First-principles data

Calculations on a vanadium-on-B substitution in c-boron nitride with HSE06 hybrid DFT (remark: this method missed its lab check on levels) yield a no-phonon line energy for electron trapping by the defect in charge state +1 of 3.88 eV, a relaxation energy E_rel (electron capture, initial charge +1) of 0.53 eV, a mean phonon energy Eph for capture of an electron by the +1 charge state of 132 meV, a lower bound to the Huang-Rhys S factor for electron capture at a centre in charge state +1 of 4.0, a classical barrier for nonradiative electron capture in the +1 charge state of 5.28 eV and a vertical emission energy for radiative electron capture by the +1 state of 3.35 eV.
With PBEsol on HSE06 geometries, we obtain for the F-Mg pair (FO–MgTi) in rutile titanium dioxide (charge 0, spin 1/2, about C1 symmetry, nucleus: Ti with 5 O at 1.81 to 2.06 Å and 1 F at 2.09 Å, 2.06 Å from the atom with the most spin) (remark: this charge is never the stable one) an isotropic HFCC of titanium-47 of 2.34 MHz, an A_dip(⁴⁷Ti) (A∥ = A_iso + 2A_dip) of -0.14 MHz, a CQ(⁴⁷Ti) of 20.0 MHz and a Voronoi spin population of the atom of -0.020 electrons.
With rev-vdW-DF2, we obtain for the reaction of adsorbed Ti(CH3)Cl3 with adsorbed SiI3 to adsorbed Ti(CH3)Cl2 and adsorbed SiClI3 on Si-terminated C49-TiSi2(021) (axes a < c < b) (remark: DFT didn't follow the whole path) a Ti-Cl separation at the saddle point for the dissociating bond of 2.25 Å, a forming Cl-Si bond distance at the TS of 3.72 Å, a ν‡ (magnitude of the imaginary frequency, fixed slab) of 35 cm-1, a q_Bader(ads) at the TS of -0.38 e and an E_ZPE(TS) − E_ZPE(IS) of -0.01 eV.
With HSE06 hybrid DFT, we obtain for Ta on Hf's site next to Y on Hf's site in HfO2 (space group Pca21) (in its lowest form at each charge) (remark: not checked against measurements) a (1+/0) thermodynamic transition level above the valence band edge of 0.45 eV, a ∂(ε(+1/0) − E_VBM)/∂P of -4 meV/GPa and a d(EC − ET)/dp, +1/0 level of 12 meV/GPa.
With HSE06 on r2SCAN+rVV10 geometries, we obtain for a free-standing (011) film of 8 cation layers cut from polar orthorhombic (Pca21) ZrO2 (polar axis c, bare) (remark: not checked against measurements) a bulk energy difference ΔE, parent phase minus monoclinic (P21/c) phase of 62.7 meV per cation.
Calculations on an O atom (bonded to 2 In and 2 Ga; 3.91 Å from the defect) at an O vacancy with one H 2.1 Å away (charge -1; as H on metal; the missing O was bonded to 1 In, 1 Ga and 1 Zn; the metals nearest to the vacant site are Zn at 1.5 Å, Ga at 1.6 Å, In at 2.4 Å, Ga at 3.1 Å and Zn at 3.3 Å) in a-InGaZnO (In:Ga:Zn = 1:3:2) with r2SCAN meta-GGA (remark: such values missed their lab check; a learned potential made the glass; the structure isn't a minimum in HSE06; metals trap two of the electrons, and in HSE06 such forms are almost never as stable as charge +1) yield a C_Q(¹⁷O) of 3.69 MHz and an EFG asymmetry parameter η of 0.79.
With rev-vdW-DF2, we obtain for the reaction Co(CH2CHCH2)(CO)3* → Co(CH2CHCH2)(CO)2* + CO* on Co/Si-terminated CoSi(100) precovered with 15.4 H per nm² (periodic surface cell of 1.56 square nanometres) (remark: this method missed its lab check on clean surfaces' barriers) a transition-state energy relative to the gas-phase reactant of -0.37 eV.
Calculations on an O atom (bonded to 1 In and 2 Ga; 3.70 Å from the defect) at interstitial H (charge +1; as a hydroxyl; nearest metals Ga at 2.5 Å, In at 2.6 Å, In at 2.9 Å, Ga at 3.1 Å and Ga at 3.2 Å) in amorphous In-Ga oxide (In:Ga = 1:1) with r2SCAN meta-GGA (remark: such values missed their lab check; a learned potential made the glass) yield a C_Q(¹⁷O) of -6.03 MHz and an EFG asymmetry parameter η of 0.61.
With r2SCAN+rVV10, we obtain for the band of the O-H stretch of weakly hydrogen-bonded OH bonded to Si (the higher in wavenumber of 2 such; 2 modes per cell) at the reacting site before the step O-H* + HfCp(NMe2)3 → O-Hf(NMe2)3* + CpH on alpha-cristobalite SiO2 (101) surface carrying 4.9 × 10¹⁴ single silanols/cm² (slab model with a cell area of 1.6 nm²) (remark: such values missed their lab check in r2SCAN+rVV10; rough for a hydrogen-bonded group) an anharmonic frequency (Morse estimate) of 3582 cm-1.
With r2SCAN+rVV10, we obtain for tetragonal (P42/nmc) Hf0.5Zr0.5O2 with Sc on 3.12% of the cation sites and H on 1.56% of the anion sites (stress-free, one quasi-random Zr16Hf15ScO63H cell) an average dynamical charge of Sc, Born (transverse) of 3.94 e, an average dynamical charge of Hf, Born (transverse) of 5.31 e, an average dynamical charge of Zr, Born (transverse) of 5.40 e, an average dynamical charge of O, Born (transverse) of -2.68 e and an average dynamical charge of H, Born (transverse) of -0.98 e.
With r2SCAN molecular dynamics, we obtain for the recoil ejection of F from the surface of H-passivated Si(110) (initially one H per top-layer Si) with HF added at a coverage of 0.8 nm⁻² (outermost F atom with 1 F-Si bond to the surface, 7.243 eV recoil along the outward surface normal, 1.25 nm² cell, 0 K, single trajectory) a potential energy gained by the system at time 6.53 fs of 1.52 eV, a potential energy gained by the system at time 14.21 fs of 3.19 eV, a potential energy gained by the system at time 23.13 fs of 4.32 eV, a potential energy gained by the system at time 33.63 fs of 5.07 eV, a potential energy gained by the system at time 45.63 fs of 5.62 eV and a potential energy gained by the system at time 60.63 fs of 5.95 eV.
Calculations on the reaction Ir(C2H4)2(acac)* → Ir(C2H4)2* + acac* on Ir(111) precovered with 7.4 O per nm² (1.61 nm² cell, acac: acetylacetonate) with RPBE//rev-vdW-DF2 yield a transition-state energy relative to the gas-phase reactant of 2.30 eV and a change in transition-state energy from the clean surface, with both energies relative to the gas of 1.66 eV.
Calculations on the gas-phase ligand exchange ScCl3 + In(CH3)3 → Sc(CH3)Cl2 + In(CH3)2Cl with ωB97X-D3(BJ) yield a new In–Cl bond length in the second product of 2.36 Å, an In–Cl Mayer bond order in the second product (new bond) of 0.92 and a Hirshfeld charge of the indium atom in the second product of 0.62 e.
Calculations on the reaction Al-N + H2 → Al-H + H-N of one molecule with one Al-N bond in Al3O3N (amorphous) (one representative site: d(Al–N) = 1.85 Å, attacked Al neighbors 2 O + 2 N, leaving N neighbors 4 Al, ∠Al–N–Al = 85°, 107°, 125° from this bond) with PBE0-D3(BJ) on r2SCAN+rVV10 geometries (remark: the same calculation in r2SCAN+rVV10 missed its lab check on reaction energies; a learned potential made the glass; other bonds change too; the search is unsure in glasses with a metal; the attacked bond doesn't fully break) yield a reaction energy relative to the gas-phase molecule and the pristine glass (negative = exothermic) of 1.79 eV.
With LDA on r2SCAN+rVV10 geometries, we obtain for a ferroelectric Pca2_1 Hf0.5Zr0.5O2(001) film sandwiched between Ti-terminated TiN(111) electrodes under short-circuit conditions (8 cation planes thick, ordered alloy, rock-salt TiN strained to fit the film, abrupt single-domain model, polarization counted from cubic fluorite, with Hf in place of all the outermost cations at its top interface, polarized toward the top interface) (remark: not checked against measurements; the reference film became distorted at an interface) a Φn(top interface) − Φn(stoichiometric top interface) of 0.56 eV.
Calculations on an O atom (bonded to 3 Ga; 3.89 Å from the defect) at an O vacancy holding one H (charge -1; as H on metal; the missing O was bonded to 3 Ga; nearest metals Ga at 1.5 Å, Ga at 1.7 Å, Ga at 2.0 Å, Ga at 3.1 Å and Ga at 3.3 Å) in a-Ga2O3 with r2SCAN meta-GGA (remark: not checked against measurements; a learned potential made the glass; metals trap two of the electrons; without the cell's charged background, about 0.2 eV higher per unit of positive charge; with the core hole its sign may differ) yield an initial-state contribution to the O 1s binding energy shift from the average over O atoms in the defect-free film of 0.10 eV and an O 1s binding energy shift without final-state effects, relative to the same atom in the absence of the defect of -0.02 eV.
With PBEsol on HSE06 geometries, we obtain for the F-Ti pair (FO–TiHf) in hafnium silicate (space group I4_1/amd, tetragonal) (charge -1, spin 1, about Cs symmetry, nucleus: Si with 4 O at 1.60 to 1.63 Å, 3.51 Å from the atom with the most spin) a Voronoi spin population of the atom of 0.007 electrons.
Calculations on brittle cleavage along a (111) sheet of Se solutes occupying Si lattice sites in cobalt disilicide (space group Fm-3m, cubic) (fluorite-type structure, 2.05 Se per nm² (1 per 4 primitive surface cells), charge-neutral cell, cleaved between atomic planes 1.53 Å apart, Si-terminated on both sides) with PBEsol on rescaled r2SCAN geometries (remark: not checked against measurements) yield a segregation energy per Se atom from the bulk to the relaxed fracture surface (negative for an embrittler) of -2.12 eV, a relative change in relaxed work of separation with respect to the pure crystal of -20.3 % and a relaxed cleavage energy (sum over both faces) of 2.73 J m-2.
Calculations on Al(C2H5)3 adsorbed on Al-terminated γ-TiAl(110) precovered with 8.8 Cl per nm² (1.37 nm² cell) with RPBE//rev-vdW-DF2 (remark: the same calculation in rev-vdW-DF2 missed its lab check on clean surfaces; the surface itself rearranges; the layer rearranges into a lower form than its reference; an adsorbed state may be short-lived; it may split as it lands; the search may have missed a lower arrangement of the layer; may include a further rebuilding of the surface; the layer is metastable; it binds differently on the clean surface) yield a change in E_ads with respect to the pristine surface (positive = less strongly bound) of 0.35 eV.
With HSE06 on r2SCAN geometries, we obtain for an O atom (bonded to 1 Ga and 2 Zn; 2.91 Å from the defect) at an O vacancy holding one H (charge +1; as H on metal; the missing O was bonded to 1 Ga and 3 Zn; nearest metals Ga at 1.8 Å, Zn at 2.0 Å, Zn at 2.5 Å, Zn at 2.7 Å and Ga at 3.2 Å) in a-GaZnO (Ga:Zn = 1:5) (remark: such values missed their lab check; a learned potential made the glass) a C_Q(¹⁷O) of 4.13 MHz.
With r2SCAN meta-GGA, we obtain for a C-on-Al substitution (CAl) in aluminum antimonide (charge state -1) a C off-centering distance d_off of 0.00 Å.
With r2SCAN meta-GGA, we obtain for oxygen interstitial close to the amorphous Al2O3/amorphous InGaZn4O7 interface (5.7 Å from interface 1 inside amorphous InGaZn4O7, coordinated by 1 Ga + 2 Zn in the +1 charge state and by 3 Ga in the -2 state, Fermi level at the a-InGaZn4O7 valence-band maximum, isolated O2 molecule as reference) (remark: one site in one model; the defect moves or rebonds away from this site; not checked against measurements) an E_f (q = +1) of 0.62 eV and an E_f (q = 0) of 0.78 eV.
With DLPNO-CCSD(T)/CBS//B3LYP-D4 plus ωB97M-V/SMD solvation, we obtain for the aqueous cleavage of the Si-Si bond of Si(NH2)3-SiH3 (a cluster model of silicon-rich nitride) by water (competing associative path, not the lowest found, 3 extra explicit waters, pure water) (remark: this method missed its lab check) a Gibbs free energy barrier at 25 °C (largest rise from the reactants or any preceding minimum) of 83.7 kJ mol⁻¹.
With RPBE//r2SCAN+rVV10, we obtain for the reaction RuO4 → RuO3* + O* (dissociative adsorption) on clean Ru(0001) (1.01 nm² simulation cell) (remark: not checked against measurements) an energy of adsorption before reaction, with negative values for bound states of -2.42 eV.